Computed values

crystal	symmetry	case	theory	result
trigonal CdBeZn₂S₄	P3m1, #156	on the lattice of MgBeZn2S4	r2SCAN	lowest zone-center optical phonon frequency (negative if imaginary) 40.29 cm^-1
famatinite-type Cu₃AsSe₄	-	-	LDA	lowest zone-center optical phonon frequency (negative if imaginary) 63.32 cm^-1
NaScTe2	R-3m	-	PET-OMat-S (machine-learned potential)	lowest zone-center optical phonon frequency (negative if imaginary) 87.85 cm^-1; directionally averaged lattice thermal conductivity κ_L at 300 K 1.879 W/(m K); phonon thermal conductivity perpendicular to the c-axis at 300 K 2.292 W/(m K); c-axis phonon thermal conductivity κ_ph at T = 300 K 1.054 W/(m K); isotopically pure lattice thermal conductivity κ_pure at 300 K, averaged over x, y and z 1.898 W/(m K)
rhombohedral CdAl₄As₄S	R3m, #160	-0.5% biaxial strain in the (10-10) plane	r2SCAN	lowest zone-center optical phonon frequency (negative if imaginary) 41.00 cm^-1
rhombohedral KTlGe₂Br₆	R3, #146	-	PBEsol	lowest zone-center optical phonon frequency (negative if imaginary) 26.29 cm^-1
orthorhombic Ru₂AgCu₃	Amm2, #38	at 6 GPa	PET-OMat-S (machine-learned potential)	lowest zone-center optical phonon frequency (negative if imaginary) 58.66 cm^-1
tetragonal ordered SrCdSi₀.₅Ge₀.₅	P4mm, #99	on the lattice of Sr2Mg2SiGe	MACE-MPA-0 (machine-learned potential)	lowest zone-center optical phonon frequency (negative if imaginary) 79.74 cm^-1
monoclinic LiLu₂RuO₆	P2₁/c, #14	-0.8% uniaxial strain along [010]	PET-OMat-S (machine-learned potential)	lowest zone-center optical phonon frequency (negative if imaginary) 58.43 cm^-1